## beta-MoSi2 (P6222), interstitial Cr
DD-RSH-CAM results
distance from the Cr atom to its nearest neighbour, Si (charge 0): 2.12 Å
distance from the Cr atom to its nearest neighbour, Si (charge -1): 2.12 Å
distance from the Cr atom to its nearest neighbour, Si (charge -2): 2.10 Å